First-principles data

MgHfGeO5 (Cmc21) by TM => mixing enthalpy with respect to Cmcm MgGe$_{2}$O$_{5}$ and Cmcm MgHf$_{2}$O$_{5}$ 34.60 meV/atom